First-principles data

one-shot HSE06 on r²SCAN+rVV10 orbitals and geometries predicts that a free-standing ZrO2 slab (parent phase: monoclinic P21/c, orientation: (001), cation layers: 6) (2×1 cell, bare, doped with 1 Nb for Zr and 1 N for O per 54 Å² cell, dopants in the outermost cation layer) (remark: not checked against measurements) has a solution energy (taking up monoclinic NbON and giving off monoclinic ZrO2) of -0.199 eV per Nb.